Compound; Symmetry; Theory; Result
Mg3NiO4; Cmmm, no. 65; r²SCAN+U; "field gradient Vzz (Ni) 0.077 ×10²¹ V/m²; field gradient's asymmetry (Ni) 0.65; quadrupole coupling size (Ni) 0.301 MHz; highest NQR line (Ni) 0.161 MHz"
Ca3Al2Ge3; Pnma, no. 62; r²SCAN; "plasma frequency 0.64 eV; rms Fermi velocity 3.14 ×10⁵ m/s; resistivity times mean free path 399 ×10⁻¹⁶ Ω m²; lowest plasma frequency 0.41 eV; highest plasma frequency 0.80 eV; resistivity times mean free path along best axis 277 ×10⁻¹⁶ Ω m²"
Sr2Au2Sb; Immm, no. 71; r²SCAN+rVV10; "unscreened plasma energy of free electrons 4.45 eV; least unscreened plasma energy over polarisations 3.03 eV; lowest plasmon 9.40 eV; sunlight absorbed by an opaque piece 50 %; daylight through a 10 nm film 25 %; width of hyperbolic range 0.00 eV"
K3Y3TiS8; R-3m, no. 166; r²SCAN with spin–orbit coupling; "valence spin splitting 0.00 meV; valence spin splitting coefficient α 0.00 eV Å; conduction spin splitting 0.00 meV; conduction spin splitting coefficient α 0.00 eV Å"